First-principles data

At the r2SCAN+U level, monoclinic VNbO4 [P21/c] shows an average QTAIM charge of Nb of 2.86 e, an average QTAIM charge of V of 2.00 e and an average QTAIM charge of O of -1.22 e.
According to r2SCAN+U+rVV10, Cu(C2SO4F3)2·4H2O [P-1] has an average QTAIM charge of Cu of 1.32 e, an average QTAIM charge of H of 0.64 e, an average QTAIM charge of C of 1.54 e, an average QTAIM charge of S of 3.29 e, an average QTAIM charge of O of -1.26 e and an average QTAIM charge of F of -0.67 e.
At the DFT-r2SCAN level, cubic CrW2V [Fm-3m] shows an average QTAIM charge of V of 0.73 e, an average QTAIM charge of W of -0.48 e and an average QTAIM charge of Cr of 0.24 e.
According to DFT-r2SCAN, rhombohedral AgPd8Ca3 [R3m] has an average QTAIM charge of Ca of 1.40 e, an average QTAIM charge of Pd of -0.52 e and an average QTAIM charge of Ag of -0.01 e.
According to DFT-r2SCAN, orthorhombic Sc5Sb2As2 [Cmce] has an average QTAIM charge of Sc of 1.49 e, an average QTAIM charge of Sb of -1.81 e and an average QTAIM charge of As of -1.91 e.
According to DFT-r2SCAN, La2Y3Ru2 [C2/m] has an average QTAIM charge of La of 0.74 e, an average QTAIM charge of Y of 1.06 e and an average QTAIM charge of Ru of -2.33 e.
According to r2SCAN+rVV10, triclinic IrIn6Cl10 [P-1] has an average QTAIM charge of In of 1.21 e, an average QTAIM charge of Ir of -1.18 e and an average QTAIM charge of Cl of -0.61 e.
At the DFT-r2SCAN level, tetragonal In2CuBaGe [I4mm] shows an average QTAIM charge of Ba of 1.23 e, an average QTAIM charge of Cu of -0.41 e, an average QTAIM charge of In of 0.03 e and an average QTAIM charge of Ge of -0.87 e.
According to DFT-r2SCAN, cubic MgCu6O8 [Fm-3m] has an average QTAIM charge of Cu of 1.15 e, an average QTAIM charge of Mg of 1.77 e and an average QTAIM charge of O of -1.09 e.
According to r2SCAN+rVV10, trigonal Y2PI2 [P-3m1] has an average QTAIM charge of Y of 1.78 e, an average QTAIM charge of P of -2.11 e and an average QTAIM charge of I of -0.72 e.
According to DFT-r2SCAN, cubic PtRhSb [F-43m] has an average QTAIM charge of Rh of -0.23 e, an average QTAIM charge of Pt of -0.63 e and an average QTAIM charge of Sb of 0.86 e.
According to DFT-r2SCAN, LiBaAlP2 [C2/m] has an average QTAIM charge of Li of 0.86 e, an average QTAIM charge of Ba of 1.37 e, an average QTAIM charge of Al of 2.10 e and an average QTAIM charge of P of -2.17 e.
According to DFT-r2SCAN, tetragonal Ni3Ca2P4 [P-4m2] has an average QTAIM charge of Ca of 1.38 e, an average QTAIM charge of Ni of 0.00 e and an average QTAIM charge of P of -0.69 e.
At the DFT-r2SCAN level, orthorhombic Mn3V17Si12 [Amm2] shows an average QTAIM charge of V of 0.81 e, an average QTAIM charge of Mn of 0.08 e and an average QTAIM charge of Si of -1.17 e.
According to DFT-r2SCAN, tetragonal Al3Ga4AgLa2 [P-4m2] has an average QTAIM charge of La of 1.43 e, an average QTAIM charge of Ag of -0.63 e, an average QTAIM charge of Ga of -1.33 e and an average QTAIM charge of Al of 1.02 e.
At the DFT-r2SCAN level, monoclinic Pt2SrS4 [P21/m] shows an average QTAIM charge of Sr of 1.59 e, an average QTAIM charge of Pt of 0.21 e and an average QTAIM charge of S of -0.50 e.